Computed values

| Crystal | Case | Method | Remark | Free-surface segregation energy from a substitutional site in bulk Rh (negative if bound) (solute left where the cleavage finds it) [eV] |
|---|---|---|---|---|
| Cl at the Σ3 (111)[1-10] symmetric tilt grain boundary in fcc Rh | one solute atom per 0.75 nm² | r2SCAN | not checked against measurements; the host has moments that may be an artifact | -3.75 |